First-principles data

Calculations on NaBa4Sb3O12 (Im-3m) with r2SCAN0 (remark: of the electrons alone, at long wavelengths) yield a refraction index of 1.90 and a n_max − n_min of 0.000.